| compound | space group | case | theory | remark | result | expt. |
|---|---|---|---|---|---|---|
| WMo3SSe7 | P3m1, trigonal | under 1.5 GPa pressure | r²SCAN+D3(BJ) | - | change in volume -3.006 % | - |
| Lu3NbN4 | Cmmm, orthorhombic | - | SevenNet-0 (machine-learned potential) | - | lowest optical phonon at the zone centre (negative if imaginary) 93.67 cm⁻¹ | - |
| MgIn2Te4 | P-42m | - | PBEsol | - | volume 34.6 Å³/atom | - |
| BaLaIn2 | P4/mmm, tetragonal | - | PBEsol | - | volume 32.9 Å³/atom | - |
| LiSn2I5 | C2, monoclinic | uniaxially strained by +1% along [100] | AM05 | - | energy relative to the unstrained cell 0.137 meV/atom; uniaxial stress, positive in tension 0.117 GPa | - |
| VAu | P4/nmm, tetragonal | under 16 GPa pressure | r2SCAN | without LO-TO splitting | top optical phonon 320 cm-1 | - |
| GaAl4P5 | I-4, tetragonal | - | PET-OMAD-S+D3(BJ) (machine-learned potential) | - | lowest optical phonon at the zone centre (negative if imaginary) 124.3 cm⁻¹; mean lattice thermal conductivity at 300 K 34.35 W/(m K); lattice thermal conductivity across the c axis at 300 K 34.95 W/(m K); lattice thermal conductivity along the c axis at 300 K 33.15 W/(m K); mean lattice thermal conductivity at 300 K with a single isotope of each element 34.89 W/(m K) | - |
| ScHf2Rh3 | P4/mmm, tetragonal | - | HSE06 | - | energy of formation -1.09 eV/atom | - |
| PtCoGeSi | Pmn2_1, orthorhombic | - | PBEsol+DMFT | - | largest lasting moment of a d shell in the paramagnet 0.090 μB; largest instantaneous moment of a d shell 1.363 μB; mass enhancement of the quasiparticles 1.218 | - |
| tungsten(III) fluoride | C2/m, monoclinic | (001)-plane biaxial strain: +1.6% | rVV10 | without LO-TO splitting | top optical phonon 556 cm-1 | - |
| Ge5C | P3m1 | - | HSE12s | - | density of states within about 0.2 eV of the Fermi level 0.070 states/eV per atom | - |
| Ru3IrGa4 | Im-3m | - | r2SCAN | - | energy of formation -0.39 eV/atom | - |
| InGa2AlAs4 | I-42m, tetragonal | - | PET-OMAD-S (machine-learned potential) | - | energy of formation -0.30 eV/atom | - |
| In2CdF4 | I4/mmm | - | vdW-DF-cx | - | elastic constant C13 14.21 GPa; elastic constant C33 34.51 GPa; elastic constant C44 19.67 GPa; Poisson's ratio (Hill average) 0.235 | - |
| As2STeSe | P2/m | - | rVV10 | without LO-TO splitting | top optical phonon 229 cm-1 | - |
| Sr2Au2PAs | P-6m2, hexagonal | - | rMS-RPBEl | - | energy of formation -0.94 eV/atom | - |
| CdGeAsSb | Cc, monoclinic | (100)-plane biaxial strain: -1% | r2SCAN | without LO-TO splitting | top optical phonon 258 cm-1 | - |
| In2PbCl2Br2 | C2/m, monoclinic | - | rVV10 | - | hole mass (harmonic mean over directions) 0.718 m_e; shear modulus (Hill average) 4.68 GPa; Young's modulus (Hill average) 13.05 GPa; Poisson's ratio (Hill average) 0.395; longitudinal speed of sound in a polycrystal 2.389 km/s | - |
| HfZrSnC | P-3m1 | - | PET-OMat-S (machine-learned potential) | without LO-TO splitting | top optical phonon 576 cm-1 | - |
| BSi2As | I-42d, tetragonal | under 1.5 GPa pressure | r²SCAN+D4 | - | volume 15.9 Å³/atom | - |
| Cs2K2BeBi2 | R-3m, rhombohedral | - | r2SCAN | - | energy of formation -0.41 eV/atom | - |
| TiO2(B) | C2/m | +1.5% uniaxial strain along [001], other dimensions held | HISS | - | theoretical smallest direct gap 5.325 eV | unstrained TiO2 (anatase, I41/amd): smallest direct gap 3.5 eV |
| NaSrTeI | R3m, rhombohedral | - | PET-OMAD-S (machine-learned potential) | - | bulk modulus 17 GPa | - |
| Sc2ZnIn | P4/mmm, tetragonal | sheared by +4.5% between the [100] and [001] axes | SevenNet-l3i5 (machine-learned potential) | without LO-TO splitting | top optical phonon 172 cm-1 | - |